Task: estimate the HSE06 result for Mg$_2$SnGeO$_6$ in R3, no. 146 (remark: doubtful: it includes the strain energy of another functional's geometry).
Answer: ΔH$_{mix}$ relative to MgGeO$_3$ (R$\bar{3}$) and MgSnO$_3$ (R$\bar{3}$) 12.52 meV/atom